Calculated properties

| Formula | Case | Method | Remark | s-electron gain inside the atomic sphere vs. the same atom with no defect |
|---|---|---|---|---|
| amorphous InGaZnO4 with a low mass density of 5.24 g cm⁻³ | In atom (with a share of the trapped electrons; neighbours O at 2.14, 2.18, 2.22 and 2.47 Å; nearest metal In at 2.93 Å; 1.75 Å from the defect) at an O vacancy (charge 0; the missing O was bonded to 2 In and 1 Zn; nearest metals In at 1.6 Å, In at 1.7 Å, Zn at 2.2 Å, Ga at 3.2 Å and Zn at 3.3 Å) | r²SCAN | a learned potential made the glass | 0.08 |